Calculated properties

formula, space group, system, method, result
Ta6SbAs8P3, Cm, middle pair, HSE06 hybrid DFT, density of electronic states g(E) within roughly 0.4 eV on either side of the Fermi level 0.095 states/eV per atom
Ba₃In₂Ge₂, Immm, -, r2SCAN meta-GGA, formation energy per atom -0.66 eV/atom